DFT results

Q: What does r2SCAN+rVV10 give for a neutral Ge atom on Si's site in clean Si(111)-(2×2) adatom reconstruction (1.54 nm² supercell) (remark: this method missed its lab check)?
A: The segregation energy from the sixth atomic layer to an adatom's place (negative if favourable) is -0.31 eV, the segregation energy from the sixth atomic layer to the top atomic layer (a site that bears an adatom) (negative if favourable) is -0.12 eV, the segregation energy from the sixth atomic layer to the top atomic layer (a threefold site) (negative if favourable) is -0.31 eV, the E_seg(6→2), negative = favourable is -0.03 eV and the energy change on moving the atom from the sixth layer to the third layer is -0.03 eV.

Task: estimate the harmonic transition-state theory on r2SCAN+rVV10//rev-vdW-DF2 result for the reaction SiH3N(CH3)2* → SiH2N(CH3)2* + H* on Si-terminated CoSi2(111) (remark: the same calculation in rev-vdW-DF2 missed its lab check on barriers; the saddle is mainly another motion than the bond's breaking).
Answer: log₁₀ of the forward rate constant kf (s⁻¹) at 200 °C 9.5, log₁₀ of the forward rate constant kf (s⁻¹) at 300 °C 10.0, log₁₀ of the forward rate constant kf (s⁻¹) at 400 °C 10.4, log10 of the reverse rate constant in s⁻¹ at 300 °C, per site at unit coverages -1.9 and log10 of the reaction probability per gas-surface collision at 300 °C 0.0

Task: estimate the r2SCAN+rVV10 result for lone lithium adatom on suspended monolayer 1H-WS2 with one W and three of its coordinating S atoms missing, cut from the upper surface (initial adsorption site, atom arriving from below) (remark: this method missed its lab check).
Answer: height relative to the layer mid-plane (negative below) -2.31 Å

Task: estimate the rev-vdW-DF2 result for CsCl-type RuSi(110) slab with Ru/Si termination and a NH3 adsorbate layer (supercell area of 0.97 nm²).
Answer: Φ at 4.1 adsorbates per nm² 2.72 eV, average net Bader charge on each adsorbate at 4.1 nm^-2 0.04 e, Φ at 5.1 adsorbates per nm² 2.55 eV, average net Bader charge on each adsorbate at 5.1 nm^-2 0.01 e, Φ at 6.2 adsorbates per nm² 2.55 eV and average net Bader charge on each adsorbate at 6.2 nm^-2 -0.02 e

Task: estimate the DFT (PBEsol) result for a rutile TiO2 supercell (16 formula units) containing 1 interstitial H plus 1 Y substituting for Ti (lowest-energy ordering found, stress-free lattice, symmetry P1, ideal rutile axes chosen so that a ≤ b, single domain, mechanically clamped response at 0 K) (remark: the same calculation in r2SCAN+rVV10 missed its lab check; the rutile cell can't hold a distortion that may lower it; seems to include a switch that may be irreversible; the cell is polar, so this may be a frozen ferroelectric's response; undoped rutile TiO2 comes out much too soft).
Answer: relative permittivity εr in the c direction from the D–E chord between ±1 MV/cm 340, field-induced polarization at 1 MV/cm along c (stiffer field polarity) 17.81 μC/cm2, stored energy per unit volume at 1 MV/cm applied along c in the stiffer sense 7.50 J/cm³, field-induced polarisation along c at 1 MV/cm, softer sense 42.23 μC/cm2 and volumetric energy density stored on charging to 1 MV/cm along c with the softer bias polarity 15.19 J/cm³

Q: What does HSE06 hybrid DFT give for Cu on Ga's site with added H near the interface of amorphous Al2O3 on amorphous InGaZnO4 (1.9 Å into the amorphous InGaZnO4 from interface 1) (remark: one site in one model; includes a wider rearrangement of the stack; not checked against measurements)?
A: The binding energy relative to interstitial H 4.7 Å into amorphous InGaZnO4, bound positive, midgap Fermi level of amorphous InGaZnO4 is 0.16 eV.

Q: What does transition-state theory on r2SCAN+rVV10 give for acetic acid adsorbed on bare Mo(110) (1.12 nm² cell, gas at 10 Pa) (remark: the adsorbed molecule has a nearly broken bond)?
A: The common logarithm of the fraction of sites occupied by the intact molecule at equilibrium at 250 °C, disregarding reactions is 0.0.

Task: estimate the r2SCAN + transition-state theory with a kT/h prefactor result for a Ga dangling bond (backed by two As and one O) near the interface of Al2O3 on Ga-terminated GaAs(001) (0.5 Å into the GaAs from interface 2, the lower cation-terminated (001) face of GaAs against Al2O3, total charge 0, reaction: Ga-H → bare Ga + H on a nearby anion) (remark: one path at one site in one model; not checked against measurements).
Answer: log10(kf/s⁻¹) with zero-point energy correction at 125 °C -5.3 and log10(kf/s⁻¹) with zero-point energy correction at 400 °C 2.3

Q: What does r2SCAN ΔSCF on r2SCAN+rVV10 geometries give for an O atom (bonded to C and Al; accepting an H bond from O; one of 2 alike) of intact adsorbed Al(OiPr)3 on α-cristobalite SiO2(101) with 4.9 single silanols per nm² (coverage 0.61 per nm²) (remark: not checked against measurements)?
A: The core-level O 1s binding-energy shift (relative to O bonded to C and Al in gaseous Al(OiPr)3) is -0.40 eV, the initial-state part of the O 1s shift (relative to O bonded to C and Al in gaseous Al(OiPr)3) is 0.28 eV and the final-state (screening) part of the O 1s shift (relative to O bonded to C and Al in gaseous Al(OiPr)3) is -0.68 eV.

Q: What does r2SCAN meta-GGA give for an O atom (bonded to 4 In; 2.73 Å from the defect) at an O vacancy holding two H (charge +2; as one H on metal and a hydroxyl; the missing O was bonded to 1 In and 2 Zn; nearest metals Zn at 1.9 Å, In at 2.2 Å, Zn at 2.4 Å, In at 3.1 Å and Zn at 3.6 Å) in amorphous In-Ga-Zn oxide (In:Ga:Zn = 2:1:3) (remark: such values missed their lab check; a learned potential made the glass)?
A: The electric quadrupole coupling constant C_Q of the O-17 nucleus is -2.59 MHz and the asymmetry ηQ of the quadrupole coupling tensor is 0.23.

Q: What does HSE06 hybrid DFT give for N-site Sb substitutional in a freestanding hexagonal BN sheet?
A: The lowest-energy charge state for a mid-gap Fermi level is 0.00 e, the most positive thermodynamically stable charge is 0.00 e and the lower limit of the stable charge-state range is -1 e.

Q: What does r2SCAN+rVV10//rev-vdW-DF2 give for the reaction CH3C(C)CH2* → CH3C(C)CH* + H* on Al-terminated γ-TiAl(110) (remark: the same calculation in rev-vdW-DF2 missed its lab check; the slab's lower magnetic state isn't used)?
A: The activation barrier relative to the adsorbed reactant is 0.69 eV.

Q: What does r2SCAN+rVV10 give for the reaction Ru(dmbd)(CO)3 → Ru(dmbd)(CO)2* + CO (Ru(dmbd)(CO)3 = tricarbonyl(2,3-dimethylbutadiene)ruthenium) on amorphous Al2O3 with 7.2 OH per nm² (1.11 nm² cell) (remark: not checked against measurements; one patch of a glass that a learned potential made; the slab has a lower form)?
A: The E(adsorbed products) − E(separated reactants) is 0.06 eV, the ΔE_rxn (separated reactants → separated products) is 0.26 eV and the by-product desorption energy is 0.19 eV.

Task: estimate the B2GP-PLYP-D3(BJ)//ωB97X-D3(BJ) result for the gas-phase dissociative ionization e⁻ + ZrClBr3 → ZrBr3⁺ + Cl + 2 e⁻ (remark: not checked against measurements).
Answer: Eth (thermochemical, 0 K) 12.53 eV

Q: What does PBEsol + Boltzmann transport with a constant relaxation time give for hexagonal ScRu6P4 (P-6m2) (r2SCAN lattice parameters and atomic positions) (remark: the same calculation in r2SCAN missed its lab check on Hall coefficients for a constant mean free path; a component's sign depends on the scattering that is assumed; so anisotropic that a polycrystal's value can lie far from the mean)?
A: The low-field ordinary Hall constant at 295 K for a field applied along the a direction (positive if hole-like) is -0.757 ×10⁻¹⁰ m³/C, the low-field ordinary Hall coefficient RH at 295 K for B ∥ c is 3.14 ×10⁻¹⁰ m³/C and the direction-averaged initial slope dρ_H/dB of the ordinary Hall resistivity at 295 K (negative if electron-like) is 0.541 ×10⁻¹⁰ m³/C.

Task: estimate the r2SCAN on HSE06 geometries result for a N_O center in β-Ga2O3 (charge 0, spin 1/2, on the O site with 3 Ga at a mean 1.87 Å, about Cs symmetry, nucleus: O with 3 Ga at 1.84 to 1.95 Å, 2.99 Å from the atom with the most spin, mean of 2 alike) (remark: in a test radical the isotropic part was over 25% off the all-electron value).
Answer: isotropic part of the ¹⁷O hyperfine tensor -1.28 MHz and ¹⁷O axial hyperfine parameter b with A∥ = a + 2b -2.26 MHz